DFT results

We ran DFT (r2SCAN) on Ta7Cr6 (space group R-3m) and found that its volume scaling exponent of the magnetic moment is 18.6 and its K is 182 GPa.
We ran DFT (r2SCAN) on Ti5In3 (space group Cmmm) and found that its volume scaling exponent of the magnetic moment is 0.75 and its K is 101 GPa.
We ran r²SCAN+U on Ba2CuZnFe2F14 (space group C2/c) and found that its volume scaling exponent of the magnetic moment is 0.01 and its K is 60.3 GPa.
We ran DFT (r2SCAN) on Fe3Rh4Zn (space group R-3m) and found that its volume scaling exponent of the magnetic moment is 0.27 and its K is 212 GPa.
We ran DFT (r2SCAN) on LaCo6As4 (space group P-6m2) and found that its volume scaling exponent of the magnetic moment is 3.68 and its K is 107 GPa.
We ran DFT (r2SCAN) on MnIr6Ga5 (space group Immm) and found that its volume scaling exponent of the magnetic moment is 0.30 and its K is 243 GPa.
When Fe2Al (space group P-3m1) is calculated with DFT (r2SCAN), the volume scaling exponent of the magnetic moment is 0.66 and the K is 154 GPa.
When ScCo2RuC (space group P4/mmm) is calculated with DFT (r2SCAN), the volume scaling exponent of the magnetic moment is 2.79 and the K is 203 GPa.
We ran DFT (r2SCAN) on LuFe2 (space group P6_3/mmc) and found that its volume scaling exponent of the magnetic moment is 0.89 and its K is 93.5 GPa.
We ran DFT (r2SCAN) on CuAl2-type iron digermanide and found that its volume scaling exponent of the magnetic moment is 1.61 and its K is 116 GPa.
We ran DFT (r2SCAN) on Fe2NiCuN (space group P4/mmm) and found that its volume scaling exponent of the magnetic moment is 0.58 and its K is 194 GPa.
When CrMnCo2 (space group P4/mmm) is calculated with DFT (r2SCAN), the volume scaling exponent of the magnetic moment is 0.88 and the K is 139 GPa.
When Zr5Cu4Zn (space group P4/mmm) is calculated with DFT (r2SCAN), the volume scaling exponent of the magnetic moment is 1.41 and the K is 121 GPa.
We ran r²SCAN+rVV10 on Nb2VTe4Se2 (space group P3m1) and found that its volume scaling exponent of the magnetic moment is 1.09 and its K is 30.6 GPa.
When Eu3Ga4Ge6 (space group C2/m) is calculated with DFT (r2SCAN), the volume scaling exponent of the magnetic moment is 0.01 and the K is 59.9 GPa.
When Nb2Mn3Ge (space group P63/mmc) is calculated with DFT (r2SCAN), the volume scaling exponent of the magnetic moment is 1.76 and the K is 128 GPa.
We ran r²SCAN+rVV10 on MnSnTe2 (space group R-3m) and found that its volume scaling exponent of the magnetic moment is 0.18 and its K is 50.5 GPa.
When Eu5Si3 (space group I4/mcm) is calculated with DFT (r2SCAN), the volume scaling exponent of the magnetic moment is 0.00 and the K is 38.6 GPa.
We ran DFT (r2SCAN) on MgHf2Rh4Sn (space group R-3m) and found that its volume scaling exponent of the magnetic moment is 6.36 and its K is 181 GPa.
We ran DFT (r2SCAN) on MgCoRhGe (space group F-43m) and found that its volume scaling exponent of the magnetic moment is 2.06 and its K is 148 GPa.
We ran DFT (r2SCAN) on Fe3Ta2S8 (space group Pbam) and found that its volume scaling exponent of the magnetic moment is 0.41 and its K is 26.5 GPa.
When Ti4TaPd3 (space group Pmmm) is calculated with DFT (r2SCAN), the volume scaling exponent of the magnetic moment is 1.05 and the K is 158 GPa.
When YTiFe4 (space group F-43m) is calculated with DFT (r2SCAN), the volume scaling exponent of the magnetic moment is 0.85 and the K is 120 GPa.
When Sr3LaMn4O12 (space group P-42m) is calculated with r²SCAN+U, the volume scaling exponent of the magnetic moment is 0.58 and the K is 178 GPa.
We ran DFT (r2SCAN) on TaCoRhGa (space group F-43m) and found that its volume scaling exponent of the magnetic moment is 0.24 and its K is 220 GPa.
When TiBe2 (space group Fd-3m) is calculated with DFT (r2SCAN), the volume scaling exponent of the magnetic moment is 0.37 and the K is 128 GPa.
We ran DFT (r2SCAN) on ordered Ba3Mg0.5Zn0.5 (space group I4/mmm) and found that its volume scaling exponent of the magnetic moment is 0.33 and its K is 11.1 GPa.
We ran DFT (r2SCAN) on SrRhPdSnSb (space group P4/nmm) and found that its volume scaling exponent of the magnetic moment is 2.25 and its K is 89.5 GPa.
We ran DFT (r2SCAN) on GdMgAg (space group P-62m) and found that its volume scaling exponent of the magnetic moment is 0.05 and its K is 58.6 GPa.
When La2CoNi3Si4 (space group P-4m2) is calculated with DFT (r2SCAN), the volume scaling exponent of the magnetic moment is 0.16 and the K is 121 GPa.
When V5MoSi2 (space group P-4m2) is calculated with DFT (r2SCAN), the volume scaling exponent of the magnetic moment is -0.83 and the K is 216 GPa.
We ran DFT (r2SCAN) on Mn3CoPt12 (space group P4/mmm) and found that its volume scaling exponent of the magnetic moment is 0.37 and its K is 232 GPa.